Ca8NiCu2 (C2/m) | r²SCAN+rVV10 | energy width ΔE of the hyperbolic window: 0.00 eV | average interband ε₂ between 800 and 2500 nm: 34